Simulation summary

Within GGA-PBEsol, neutral v_Fe (site 1 of 2) in YV4Fe8 in I4/mmm (26-atom simulation cell) (remark: doubtful) is found to have a mean outward shift of the defect site's first shell of neighbours of -0.061 Å and a largest shift of a host atom of 0.075 Å.